{"formula": "KNaLiAu3P2", "sg": "R3m", "xc": "r²SCAN", "remark": "doubtful: the cell and its end members may not have kept one structure", "alloy formation enthalpy from the R-3m parent compounds KNa2Au3P2 and KLi2Au3P2 [meV per atom]": 2.925}